| Compound | Symmetry | Case | Method | Result |
|---|---|---|---|---|
| marcasite-type RuN2 | - | - | BEEF-vdW | density of states within about 0.4 eV of the Fermi energy 0.508 states/eV per atom |
| tetragonal Ti8N4O | P-4m2, tetragonal | Cl_N center (site 2 of 3), site fraction 1/8 | DFT-r2SCAN | lattice parameter along the a axis 4.258 Å; cell parameter along the c axis 8.662 Å; ⟨dNN⟩ (dopant site, 6-fold coordination) 2.343 Å; atomic volume change ΔΩ/Ω0 4.992 % |
| rhombohedral TaW2Mo2 (0001) | R-3m, rhombohedral | thickness t = 9.1 Å | DFT-PBEsol | density of states within about 0.2 eV of the Fermi energy 0.875 states/eV per atom |
| monoclinic VIr2Se6 | C2/m, monoclinic | - | SevenNet-0 (machine-learned potential) | G_Hill 29.33 GPa; E_Hill 78.58 GPa; highest zone-center phonon frequency of the computed cell 238.9 cm⁻¹; VRH Poisson's ratio 0.340; longitudinal sound velocity vl (polycrystalline) 3.768 km/s; shear sound speed (polycrystalline) 1.858 km/s |
| CoPdSi | P4/nmm | (100) surface, 3.5 Å film | BEEF-vdW | density of states within about 0.2 eV of the Fermi energy 1.116 states/eV per atom; spin polarization ratio near the Fermi energy -66.25 %; largest atomic spin magnetic moment 1.190 Bohr magnetons |
| La2HfO5 | C2/c | neutral Hf interstitial, 48-atom cell | DFT-HSE06 | calculated largest energy gap near the Fermi level 3.335 eV; calculated gap between the highest occupied and lowest unoccupied levels 0.950 eV; total spin magnetic moment of the cell 2 Bohr magnetons |
| trigonal Pt2PdNi3 (11-20) | P3m1, trigonal | thickness t = 4.0 Å | DFT-PBEsol | average distance from each atom to its closest neighbor 2.432 Å; film thickness (nucleus to nucleus) 2.660 Å; shortest interatomic distance 2.223 Å |
| monoclinic Ga2S2Te (010) | Cc, monoclinic | thickness t = 13.9 Å | DFT-PBEsol | E_vac − E_VBM 5.47 eV |